trigonal Sn<sub>2</sub>CuPt(10-10) slab (P-3m1), 3.5 Å film | RPBE (remark: doubtful: the k-mesh, or the interpolation on it, may be too coarse) | density of states within about 0.2 eV of the Fermi level 0.423 states/eV per atom
cubic Ti<sub>2</sub>Ni(111) slab (Fm-3m), 10.1 Å film | DFT (PBEsol) | density of states within about 0.2 eV of the Fermi level 1.793 states/eV per atom